First-principles data

Task: estimate the r2SCAN meta-GGA result for TbRu₂Ge₂ [I4/mmm].
Answer: elastic stiffness constant C11 238 GPa, elastic stiffness constant C12 115 GPa, elastic stiffness constant C13 101 GPa, elastic stiffness constant C33 222 GPa, elastic stiffness constant C44 59.5 GPa and elastic stiffness constant C66 94.1 GPa

Task: estimate the r2SCAN meta-GGA result for SrRhPdSnSb [P4/nmm].
Answer: calculated band-gap energy 0.00 eV

Q: What does r²SCAN+rVV10 give for AgRuF7 [P21/c]?
A: The average QTAIM atomic volume of Ag is 15.0 Å³, the average QTAIM atomic volume of Ru is 9.3 Å³ and the average QTAIM atomic volume of F is 13.8 Å³.

Q: What does r2SCAN meta-GGA give for La₂ZrCo₉ [R3̄m]?
A: The average QTAIM atomic volume of La is 19.4 Å³, the average QTAIM atomic volume of Zr is 14.4 Å³ and the average QTAIM atomic volume of Co is 13.9 Å³.

Task: estimate the r2SCAN meta-GGA result for Y₂Pd₉Sb₃ [C2/c].
Answer: Fermi-level DOS including spin-orbit effects 0.38 per eV per atom

Q: What does r2SCAN meta-GGA give for Sr₃Pt₂Cu₄ [C2/m]?
A: The shear modulus of elasticity is 28.6 GPa, the Young's modulus E is 74.8 GPa, the Poisson's coefficient ν is 0.31, the mass density is 7.55 g/cc, the B is 61.5 GPa and the universal anisotropy index (5G_V/GR + KV/KR − 6) is 0.21.

Task: estimate the r2SCAN meta-GGA result for Ti₂Mn₂CoRhGe₂ [P4̄m2].
Answer: Rh 4d PDOS per atom integrated over occupied states 8.3, Rh 4d-band center vs. VBM (occupied states) -3.93 eV, Ge 4s PDOS per atom integrated over occupied states 1.3, Ge 4s-band center vs. VBM (occupied states) -10.35 eV, Ge 4p PDOS per atom integrated over occupied states 3.1 and Ge 4p-band center vs. VBM (occupied states) -4.66 eV

Task: estimate the r2SCAN meta-GGA result for PtAgB [R3̄m].
Answer: cell volume per atom 13.8 Å3/atom

Q: What does r2SCAN meta-GGA give for CuTi₄S₈ [F4̄3m]?
A: The bulk elastic modulus is 75 GPa.

Task: estimate the r²SCAN+rVV10 result for Ba₄Bi₂N [I4/mmm].
Answer: shear modulus of elasticity 16.9 GPa, Young's modulus E 43.7 GPa, Poisson's coefficient ν 0.29, mass density 6.24 g/cc, B 35.3 GPa and universal anisotropy index (5G_V/GR + KV/KR − 6) 0.29

Task: estimate the r2SCAN meta-GGA result for Y₆SnGe₂S₃ [C2/m].
Answer: average QTAIM charge of Y 1.75 e, average QTAIM charge of Sn -1.79 e, average QTAIM charge of Ge -2.04 e and average QTAIM charge of S -1.55 e

Task: estimate the r2SCAN meta-GGA result for HoRu₃B₂ [P6/mmm].
Answer: shear modulus of elasticity 112 GPa, Young's modulus E 291 GPa, Poisson's coefficient ν 0.30, mass density 10.4 g/cc, B 240 GPa and universal anisotropy index (5G_V/GR + KV/KR − 6) 0.14

Q: What does r2SCAN meta-GGA give for FeB [I4₁/amd]?
A: The ε2^inter(0.5 eV) is 89, the ε2^inter(0.75 eV) is 44, the ε2^inter(1 eV) is 25, the ε2^inter(1.25 eV) is 22, the ε2^inter(1.5 eV) is 23 and the ε2^inter(2 eV) is 16.

Task: estimate the r2SCAN meta-GGA result for Na₂LiAlH₆ [Fm3̄m].
Answer: n-type DOS effective mass 0.84 m_0, effective density of states for electrons at T = 300 K 1.9e+19 cm^-3, ΔE to next CB 1.30 eV, effective hole mass 0.67 m_0, density of states effective mass of holes 1.7 m_0 and effective DOS Nv (T = 300 K) 5.7e+19 cm^-3

Task: estimate the r2SCAN meta-GGA result for Mg₈CuZn₂ [C2/m].
Answer: electric field gradient Vzz at Cu -0.99 ×10²¹ V/m², EFG asymmetry (Cu) 0.94, unsigned quadrupole coupling constant (QCC) of Cu 5.28 MHz, highest Cu NQR frequency 3.00 MHz, electric field gradient Vzz at Zn -1.61 ×10²¹ V/m² and EFG asymmetry (Zn) 0.90

Task: estimate the r2SCAN meta-GGA result for Y₂Ni₂Sn₃ [Cmcm].
Answer: Y 4d PDOS per atom integrated over occupied states 2.2, normalized first moment of the occupied Y 4d projected density of states about EF -2.30 eV, Ni 3d PDOS per atom integrated over occupied states 8.9, normalized first moment of the occupied Ni 3d projected density of states about EF -1.62 eV, Sn 5s PDOS per atom integrated over occupied states 1.4 and normalized first moment of the occupied Sn 5s projected density of states about EF -7.78 eV